Simulation summary

* Mg5Ni (P-62m), Co at the Ni position, 1 of 6 replaced: DFT-PBEsol N(E) within ~0.4 eV of E_F 0.499 states/eV per atom, near-E_F spin polarization -10.17 %, maximum atom-resolved spin moment 0.767 Bohr magnetons
* CaPtAs (P-6m2), neutral Ca vacancy, 24-atom cell: AM05 (remark: doubtful) N(E) within ~0.4 eV of E_F 0.452 states/eV per atom
* TiMn2Sb (Fm-3m): OFR2 N(E) within ~0.4 eV of E_F 0.704 states/eV per atom, near-E_F spin polarization -70.04 %, maximum atom-resolved spin moment 0.685 Bohr magnetons
* Cr4AuGeC2 (P-6m2), Sb substituting for Cr (site 2 of 2), 1 in 16: DFT (r2SCAN) (remark: doubtful: the cells may be in different spin or electronic states, so their differences needn't come from the stated change) N(E) within ~0.4 eV of E_F 0.514 states/eV per atom, total spin moment per cell 18.8 Bohr magnetons
* L11 PtCu (R-3m), Pb at the Cu position, 1 of 16 replaced: TASK N(E) within ~0.4 eV of E_F 0.433 states/eV per atom
* LaSc3Al8 (P3m1), neutral Al vacancy defect (next to 6 Al, 2 La and 4 Sc), 36-site supercell: DFT (LDA) N(E) within ~0.4 eV of E_F 0.657 states/eV per atom
* TiIr2Ga (P4/mmm), Hf at the Ti position, 1 of 8 replaced: LDA (VWN) N(E) within ~0.4 eV of E_F 0.520 states/eV per atom
* NbWS3Se (P3m1), P at the Se position (site 1 of 2), P doping level: 25%: HSEsol N(E) within ~0.4 eV of E_F 0.402 states/eV per atom
* Rh2Zn (I4/mmm), Mg at the Zn position, 1 of 9 replaced: DFT-PBEsol N(E) within ~0.4 eV of E_F 1.144 states/eV per atom
* Ti2WMoS8 (Imm2), neutral S vacancy defect (site 1 of 4), 24-site supercell: HSE06+D3(BJ) (remark: doubtful: the average over energy may be far from the value at the Fermi level itself, and can even change the other way) N(E) within ~0.4 eV of E_F 0.208 states/eV per atom
* MoReS3Se (P2/m): rVV10 N(E) within ~0.4 eV of E_F 0.456 states/eV per atom, arithmetic mean of the Voigt and Reuss shear moduli 29.44 GPa, Young's modulus E in the Hill approximation 73.76 GPa, ν (Hill average) 0.253
* W3MoCu2Al10 (P4/mmm), neutral C interstitial, 32-atom cell: hybrid DFT (HSE06) N(E) within ~0.4 eV of E_F 0.158 states/eV per atom
* Ti2PdZn (F-43m): DFT (r2SCAN) N(E) within ~0.4 eV of E_F 0.762 states/eV per atom, near-E_F spin polarization 53.70 %, maximum atom-resolved spin moment 1.260 Bohr magnetons
* CaPtAl4 (P2_1/m), Pb at the Al position (4-fold site), 1 of 16 replaced: DFT (r2SCAN) N(E) within ~0.4 eV of E_F 0.287 states/eV per atom
* CaPt4Ga6 (P-6m2), Al at the Ga position (5-fold site), 1 of 18 replaced: DFT (r2SCAN) N(E) within ~0.4 eV of E_F 0.351 states/eV per atom
* YPt2Si (Pnma): r²SCAN+SOC N(E) within ~0.4 eV of E_F 0.345 states/eV per atom
* SnPt3SSe7 (P3m1), neutral Se vacancy defect (site 4 of 7), 36-site supercell: rVV10 N(E) within ~0.4 eV of E_F 0.279 states/eV per atom
* BaIrGa2 (P6_3/mmc): MS1 N(E) within ~0.4 eV of E_F 0.650 states/eV per atom
* Ti2AlSn (P4/mmm), neutral Al antisite on the Sn site, 32-site supercell: DFT (r2SCAN) N(E) within ~0.4 eV of E_F 0.689 states/eV per atom
* HfZr3Se6Te2 (P3m1), Sb at the Se position (site 2 of 6), 1 of 24 replaced: optB86b-vdW N(E) within ~0.4 eV of E_F 0.235 states/eV per atom
* MgVRu2 (P4/mmm): r²SCAN+rVV10 N(E) within ~0.4 eV of E_F 0.675 states/eV per atom
* niobium monoxide (Pm-3m), Ce at the Nb position, 1 of 12 replaced: DFT (r2SCAN) N(E) within ~0.4 eV of E_F 0.464 states/eV per atom
* half-Heusler DyPdBi, Cu at the Pd position, 1 of 8 replaced: hybrid DFT (HSE06) (remark: doubtful: the cells may be in different spin or electronic states, so their differences needn't come from the stated change) N(E) within ~0.4 eV of E_F 0.191 states/eV per atom, near-E_F spin polarization 20.72 %, total spin moment per cell 40.57 Bohr magnetons, maximum atom-resolved spin moment 5.049 Bohr magnetons
* Ba3SrMg8 (R3m), Ca at the Mg position (site 4 of 4), 1 of 32 replaced: DFT-PBEsol N(E) within ~0.4 eV of E_F 0.881 states/eV per atom